compound & space group & functional & remark & volume [Å³ per atom] \\
\hline
LiCdInTe$_2$Se & #1 & TPSSh & - & 31.6 \\
ZrFe$_2$Al & #71 & HSEsol & doubtful: the cells may be in different spin or electronic states, so their differences needn't come from the stated change & 15.2 \\
Ag$_3$AuSn$_4$Sb$_4$ & #215 & DFT (PBEsol) & - & 25.5 \\
Ca$_4$Zn$_2$Al & #166 & DFT-LDA & - & 25.2 \\
RuSnPb$_7$ & #174 & r2SCAN meta-GGA & - & 28.1 \\
CaFAt & #129 & PET-MAD-S 1.6+D3(BJ) (machine-learned potential) & - & 25.9 \\
Sr$_5$CaZn$_6$ & #65 & AM05 & - & 26.6 \\
Cd$_3$HgS$_2$Te$_2$ & #156 & Stillinger-Weber (force field) & - & 29.1 \\
Nb$_3$TeI$_7$ & #156 & r2SCAN+D3(BJ) & - & 32.2 \\
Cs$_2$K$_2$Zn$_4$Sb$_3$P & #8 & r2SCAN meta-GGA & - & 32.0 \\
BaSiSe3 & C2/m & PET-OMAD-S (machine-learned potential) & - & 27.9 \\
Zr$_2$TiPt$_9$ & #164 & MACE-MPA-0 (machine-learned potential) & - & 16.2 \\
Sc$_2$Al$_3$Si$_2$ & #12 & DFT (PBEsol) & - & 16.7 \\
CaAgCu$_2$Ni$_2$ & #44 & vdW-DF2 & - & 16.0 \\
Sn$_3$O$_4$ & #55 & DFT (PBEsol) & - & 15.8 \\
Cu$_3$Ag & #12 & PET-OMAD-S (machine-learned potential) & - & 12.7 \\
Zr$_7$NbNi & #42 & DFT (PBEsol) & - & 20.0 \\
MgRh2In & Fm-3m & DFT (PBEsol) & - & 15.4 \\
MnIr$_2$Ni$_6$ & #2 & DFT (PBEsol) & not the ground state & 11.4 \\
K$_2$PbW$_2$O$_8$ & #166 & r2SCAN meta-GGA & - & 16.9 \\
IrPtGe$_2$ & #11 & PET-OMat-S (machine-learned potential) & - & 16.4 \\
RbCdInBr6 & P312 & HSE06 hybrid DFT & - & 37.6 \\
Na$_3$Sr$_2$CaSb$_2$Bi & #38 & DFT (PBEsol) & - & 30.5 \\
Li$_2$SiGe$_3$As$_6$ & #1 & r2SCAN meta-GGA & - & 22.6 \\
CaYO$_4$ & #8 & DFT (PBEsol) & - & 13.3 \\
ScHfZn2 & Fm-3m & r2SCAN meta-GGA & - & 18.0 \\
Ba$_4$TeI$_4$ & #12 & r2SCAN meta-GGA & - & 46.8 \\
LaRu$_2$Si$_2$N & #139 & DFT (PBEsol) & - & 15.8 \\
ZnSnPSb & #9 & PET-MAD-S 1.6 (machine-learned potential) & - & 26.7 \\
Sr$_2$BiSbO$_2$S$_3$ & #8 & MACE-MPA-0 (machine-learned potential) & - & 23.0 \\
ZrTiAs$_2$Se$_2$ & #44 & r2SCAN meta-GGA & - & 19.4 \\
K$_2$SrCdBi$_2$ & #115 & DFT-LDA & - & 35.2 \\